DFT results

At the PBE0-D3(BJ) level, the gas-phase reaction TiCp2Me2 + H2O → TiCp2Me(OH) + CH4 (remark: not checked against measurements; the barrier from the reactants' complex may be much higher) shows an apparent enthalpy barrier of the single step at 298 K, relative to infinitely separated reactants of 78.7 kJ mol⁻¹ and a ΔS‡ (298 K, 1 bar), one step, relative to separated reactants of -164 J/(mol K).

At the ωB97X-D3(BJ) level, gaseous Rh(EtCp)2⁻ (triplet, anion of: bis(ethylcyclopentadienyl)rhodium) (remark: a ground state's spin is unsure) shows a zero-point energy correction of 7.533 eV.

At the PBE0-D3(BJ)/SMD//B3LYP-D4 level, the transformation of HF plus SiCl₃(OH) into HCl plus SiFCl₂(OH) under aqueous conditions (in pure water, 1 M undissociated molecules, continuum solvation only) (remark: checked against only a few measurements; the continuum hydrates HF too weakly) shows a Gibbs free energy change for the reaction at 25 °C of -36.7 kJ mol⁻¹.

At the hybrid DFT (HSE06) level, gallium replacing zinc in ZnO (lowest-energy configuration for each charge state) (remark: not checked against measurements) shows a change in defect formation energy at -1.5% volumetric strain under hydrostatic deformation, charge state +1, Fermi level at the VBM of 12 meV, a change in defect formation energy at +1.5% volumetric strain under hydrostatic deformation, charge state +1, Fermi level at the VBM of -12 meV, a formation enthalpy change of the defect in charge state +1 with -2% equibiaxial strain in the (001) plane, Fermi energy at the valence-band edge of 50 meV, a formation enthalpy change of the defect in charge state +1 with +2% equibiaxial strain in the (001) plane, Fermi energy at the valence-band edge of -44 meV, a change in defect formation energy at -1% strain under uniaxial stress along [100], charge state +1, Fermi level at the VBM of 24 meV and a change in defect formation energy at +1% strain under uniaxial stress along [100], charge state +1, Fermi level at the VBM of 10 meV.

At the DFT (LDA) level, wurtzite ZnO with Mg on 50% of the cation sites ((0001) film at -1% biaxial strain, one quasi-random Zn24Mg24O48 cell) (remark: not checked against measurements) shows a piezoelectrically stiffened longitudinal sound velocity along the c axis of 7.34 km/s.

According to LAK with a full core hole on r2SCAN geometries, an O atom (neighbours Zn at 1.92 Å (which has 5 O), Zn at 1.98 Å (5 O), Zn at 2.01 Å (4 O), In at 2.19 Å (5 O)) in amorphous indium gallium zinc oxide with an atomic ratio of In:Ga:Zn = 1:1:2 (quenched sample no. 3, free of defects, convolved with a 1 eV broadening function, energies calibrated on the observed peak of ZnO) (remark: not checked against measurements; a learned potential made the glass) has an O K-edge absorption cross section at the 1st of 3 peaks of 0.81 Mb, an oxygen K-edge photoabsorption cross section at peak 2 of 3 of 0.85 Mb and an O K-edge absorption cross section at the 3rd of 3 peaks of 0.82 Mb.

According to DD-PBE0 on HSE06 geometries, the gallium–boron complex (Ga_Si–B_Si) in alpha-quartz SiO₂ in P3₂21 (charge -1, spin 1/2, about C1 symmetry, nucleus: B with 4 O at 1.43 to 1.53 Å, part of the defect, 1.53 Å from the atom with the most spin) has an isotropic component of the boron-11 hyperfine interaction of -18.0 MHz, a ¹¹B anisotropic hyperfine constant b (A∥ = a + 2b) of 3.63 MHz, a ¹¹B nuclear quadrupole coupling eQV_zz/h of 1.10 MHz and an atomic spin population (Voronoi partitioning) of -0.014 electrons.

At the ωB97M-V/SMD//B3LYP-D4 level, the aqueous cleavage of the V-O bond of VO(OH)2-OVO(OH)2 (a cluster model of V2O5) by HF2⁻ (3 further explicit waters, etchant at 1 mol/L, a path on which the metal first binds the new group) (remark: this method missed its lab check; the metal has fewer neighbors than in many solids, so may react far more easily than its film; the metal may hold too few waters; ωB97M-V's barriers on metals are below measured ones; forms with a further bridge, which can be much lower, were left out) shows a gas-phase electronic contribution to ΔG‡ at 25 °C of -104.6 kJ mol⁻¹, a continuum solvation contribution to the Gibbs energy of activation at 25 °C of 69.0 kJ mol⁻¹, a zero-point energy contribution to the Gibbs free energy of activation at 25 °C of 13.4 kJ mol⁻¹, a thermal enthalpy correction to ΔG‡ (excluding ZPE) at 25 °C of -6.3 kJ mol⁻¹ and an entropy term (-TΔS) of the free energy barrier at 25 °C of 71.1 kJ mol⁻¹.

According to r2SCAN+rVV10, the reaction Zr(hfac)2* + F* + Hhfac(g) → Zr(hfac)3* + HF(g) at a top Zr atom (originally bonded to 6 F) on β-ZrF4(100) (1.54 nm² cell) (remark: not checked against measurements; a state may be metastable; crowded by its periodic images) has a reaction energy of ligand uptake of 0.18 eV.

At the LDA + Landauer transport level, Co at the Σ3(111)[11̄0] coherent twin boundary in fcc Cu (substituted for Cu, areal solute concentration 6.02 atoms/nm²) (remark: the same calculation in r2SCAN missed its lab check on pure metals' clean boundaries; the solute hardly binds there; the solute's site lies off the boundary plane; the functionals differ widely on the added resistance; what a magnetic solute adds depends strongly on the functional; may not be converged) shows a segregation-induced change in GB specific resistance of 0.332 fΩ m², a resistance-area product of 0.357 fΩ m², an average probability of electron reflection of 28.5 % and a specific Landauer conductance (per unit area) of 0.7980 ×10¹⁵ S/m².

At the r2SCAN ΔSCF on r2SCAN+rVV10 geometries level, a Cl atom (in BCl2; bonded to B; one of 2 alike) of the adsorbed product of the step N-H* + BCl3 → N-BCl2* + HCl on β-Si3N4(0001) with 6.0 NH2 and 6.0 NH per nm² (coverage 0.67 per nm²) (remark: not checked against measurements; the product may have lower forms) shows a Cl 2p3/2 XPS chemical shift referenced to the Cl atom bonded to B in the free BCl₃ molecule of -2.69 eV, a ΔBE_initial(Cl 2p3/2) vs. Cl bonded to B in BCl₃(g) of -1.61 eV and a Cl 2p3/2 core-level shift minus its initial-state part, relative to Cl bonded to B in gas-phase BCl₃ of -1.08 eV.

According to r2SCAN+rVV10//PBE0-D3(BJ), the gas-phase reaction Co(iPr-dad)2 → Co(CH3CH(CH3)NCHCHNH)(iPr-dad) + CH3CHCH2 (iPr-dad: 1,4-diisopropyl-1,4-diazabutadiene) (remark: not checked against measurements) has a reaction enthalpy at 298 K of 91.0 kJ mol⁻¹.

According to DFT (r2SCAN), an O atom (bonded to 3 Ga; 2.69 Å from the defect) at interstitial H (charge -1; as a hydroxyl; nearest metals Ga at 2.4 Å, Ga at 2.4 Å, Ga at 2.8 Å, Ga at 3.0 Å and Ga at 3.3 Å) in amorphous Ga₂O₃ (a-Ga₂O₃) (remark: not checked against measurements; a learned potential made the glass; metals trap two of the electrons, and in HSE06 such forms are almost never as stable as charge +1; includes a lasting rearrangement of the glass; without the cell's charged background, about 0.2 eV higher per unit of positive charge; with the core hole its sign may differ) has a ΔEB(O 1s, initial state) with respect to the pristine-film O average of -0.14 eV and a ΔEB(O 1s, initial state) with respect to the same site in the defect-free cell of -0.18 eV.

At the transition-state theory on r2SCAN+rVV10 level, MoCl5 adsorbed on a full inhibitor layer of aniline (bound by aniline → C6H6N* + H*; 4.5 per nm²) on clean C54-TiSi₂(001) surface (1.57 nm² supercell, gas pressure 10 Pa) (remark: not checked against measurements; the adsorbed precursor is ionized, so this holds only at about one per cell; the slab has a lower form; with estimated vibrations) shows a log10(equilibrium coverage) of the molecularly adsorbed species at 400 °C, as a fraction of sites and with reactions neglected of -7.0.

According to DFT (r2SCAN), a Zn atom (neighbours O at 1.92, 1.95 and 1.96 Å; nearest metal Zn at 2.53 Å; 2.19 Å from the defect) with the most spin in its sphere at an O vacancy (charge +1; the missing O was bonded to 5 Zn; nearest metals Zn at 2.2 Å, Zn at 2.2 Å, Zn at 2.3 Å, Zn at 2.4 Å and Zn at 2.7 Å) in amorphous Ga-Zn-O with Ga:Zn = 1:5 (remark: not checked against measurements; a learned potential made the glass; it may ionize in a larger cell; the isotropic part lacks core polarization; this form is never the stable one in HSE06) has an a_iso(⁶⁷Zn) of 228 MHz, a smallest-magnitude principal value of the ⁶⁷Zn hyperfine tensor of 218 MHz, a zinc-67 principal hyperfine parameter A of intermediate magnitude of 221 MHz and a ⁶⁷Zn hyperfine principal value (largest in magnitude) of 245 MHz.

At the rev-vdW-DF2 level, an adatom of Pt on free-standing monolayer 1T-SnS2 (remark: such values missed their lab check) shows an E(2+/+) - E_VBM of -0.35 eV, an E_CBM - E(2+/+) of 1.83 eV, an ε(+2/+1) vs. vacuum of -7.29 eV, an E(+/0) - E_VBM of 0.49 eV, an E_CBM - E(+/0) of 0.99 eV and an ε(+1/0) vs. vacuum of -6.45 eV.

According to ωB97M-V//ωB97X-D3(BJ), the gas-phase dissociation RuMe2⁻ → RuMe + CH3⁻ (remark: not checked against measurements; a ground state's spin is unsure) has a dissociation energy at 0 K of 3.29 eV.

At the ωB97M-V//ωB97X-D3(BJ) level, gaseous PtF5⁺ (cation of: platinum pentafluoride) shows a 2S+1 (ground state) of 3.

At the optB88-vdW on rev-vdW-DF2 geometries level, an ordered monolayer of the sulfonic acid C12H26O3S (R-SO3H → RSO3* + H*, R = dodecyl, H* on a surface anion) on bare monoclinic WO3(001) (remark: not checked against measurements; a small difference, which magnifies errors; at one density or more, protons moved, so the layer isn't quite the equation's product) shows a differential reaction energy per molecule from 1.84 to 3.69 molecules/nm² (negative = favorable) of -3.0 eV.

According to CCSD(T)//ωB97X-D3(BJ), the gas-phase dissociative ionization e⁻ + Me2C=CH2 → CH3CCH2⁺ + CH3 + 2 e⁻ (parent molecule: isobutene) has a 0 K thermochemical limit for the reaction of 11.76 eV.

According to hybrid DFT (HSE06), the nitrogen–germanium complex (N_Si–Ge_Si) in Si (lowest-energy configuration for each charge state) has a lowest principal value of the elastic dipole tensor for q = +1, EF = E_VBM (positive = expansive) of -14.5 eV, an intermediate principal value of the elastic dipole tensor (positive = expansive) for charge state +1, Fermi level at the VBM of -14.5 eV and a maximum eigenvalue of the elastic dipole tensor Pij for q = +1 and EF = E_VBM (positive = expansive) of -12.1 eV.

According to B2GP-PLYP-D3(BJ)//ωB97X-D3(BJ), the gas-phase dissociation Pd(CO) → Pd + CO (remark: not checked against measurements) has a bond strength (BDE, 0 K) of 1.98 eV.

According to PBE0-D3(BJ)//ωB97X-D3(BJ), the gas-phase dissociative ionization e⁻ + SeH(SMe) → SeH + SMe⁺ + 2 e⁻ (remark: not checked against measurements) has a 0 K thermochemical limit for the reaction of 11.48 eV.

According to HSE06 (relaxed in HSE06), a-InGaZnO₄ with interstitial O (at a site where it rests at charge 0 as a peroxide ion, with O bonded to Zn at 1.97 Å, Zn at 2.02 Å, In at 2.52 Å, and O bonded to Ga at 1.92 Å, In at 2.23 Å, Fermi level at the conduction band minimum, against ½O2) (remark: a learned potential made the glass; not checked against measurements, and a related check on crystals missed; one site in one model) has an energy required to form the defect in charge state 0 of 0.91 eV and an energy required to form the defect in charge state -2 of -0.74 eV.

According to unimolecular rate theory on r2SCAN-D4//PBE0-D3(BJ), gaseous Al(N(CH3)2)2F (10 Pa in 100 Pa of N2) (remark: the same calculation in ωB97M-V missed its lab check on main-group rates) has a lg(k/s⁻¹) at 100 °C, total for one-step unimolecular decomposition of -8.7, a lg(k/s⁻¹) at 200 °C, total for one-step unimolecular decomposition of -4.0, a lg(k/s⁻¹) at 300 °C, total for one-step unimolecular decomposition of -0.9, a lg(k/s⁻¹) at 400 °C, total for one-step unimolecular decomposition of 1.3 and a temperature at which the overall one-step unimolecular dissociation rate reaches 0.01 s⁻¹ of 260 °C.

At the r2SCAN+rVV10 level, a free-standing TiO₂(001) thin film (rutile, P42/mnm, 10 cation layers) (2×2 supercell, 8 H₂O adsorbed on each surface per 84 Å² cell) (remark: not checked against measurements) shows a cation sublattice layer spacing L1–L2 (L1 at the surface, both faces averaged) of 1.426 Å, a cation sublattice layer spacing L2–L3 (L1 at the surface, both faces averaged) of 1.525 Å, a cation sublattice layer spacing L3–L4 (L1 at the surface, both faces averaged) of 1.435 Å, a cation sublattice layer spacing L4–L5 (L1 at the surface, both faces averaged) of 1.514 Å and a cation sublattice layer spacing L5–L6 (L1 at the surface, both faces averaged) of 1.438 Å.

At the rev-vdW-DF2 level, W-site Pd in free-standing 2H-WS₂ single layer (remark: a lower bound, as the guest's own compounds aren't counted; not checked against measurements) shows a formation energy of the neutral defect under W-rich conditions, with μ_Pd referenced to fcc Pd of 4.78 eV and a formation energy of the neutral defect under S-rich conditions, with μ_Pd referenced to fcc Pd of 2.29 eV.

At the DFT (LDA) level, Hf-doped wurtzite Al₀.₆₇Sc₀.₃₃N with Hf on 6.25% of cation sites and charge-compensating vacancies on 2.08% of cation sites (unstressed single-domain crystal, disorder represented by a single Al₂₈Sc₁₆Hf₃N₄₈ quasirandom cell) (remark: not checked against measurements) shows an e33 of 3.14 C m⁻², an e31 of -0.76 C m⁻², an e15 of -0.21 C m⁻² and an effective piezoelectric stress coefficient e31,f of a clamped film of -3.40 C m⁻².

According to scalar-relativistic r2SCAN, an isolated pair of neutral B and Mg atoms (lowest electronic state found) has an energy of the highest occupied orbital at an internuclear distance of 1.3 Å of -4.91 eV, an energy of the highest occupied orbital at an internuclear distance of 1.4 Å of -5.02 eV, an energy of the highest occupied orbital at an internuclear distance of 1.5 Å of -5.06 eV, an energy of the highest occupied orbital at an internuclear distance of 1.6 Å of -4.81 eV, an energy of the highest occupied orbital at an internuclear distance of 1.8 Å of -4.45 eV and an energy of the highest occupied orbital at an internuclear distance of 2 Å of -4.61 eV.

According to ωB97M-V//ωB97X-D3(BJ), the gas-phase dissociative ionization e⁻ + SnMe3(OSiMe3) → SnMe3 + OSiMe3⁺ (rearranged) + 2 e⁻ (remark: not checked against measurements) has a 0 K thermochemical limit for the reaction of 10.29 eV.

At the B2GP-PLYP-D3(BJ)//ωB97X-D3(BJ) level, the gas-phase dissociative electron attachment e⁻ + IrH2F → IrH2⁻ + F (remark: not checked against measurements; a ground state's spin is unsure) shows a 0 K thermochemical limit for the reaction of 2.96 eV.

According to B2GP-PLYP-D3(BJ)//ωB97X-D3(BJ), the gas-phase dissociative ionization e⁻ + BMe3(NMe3) → BMe2(NMe3) + CH3⁺ + 2 e⁻ (remark: not checked against measurements) has a 0 K thermochemical limit for the reaction of 13.73 eV.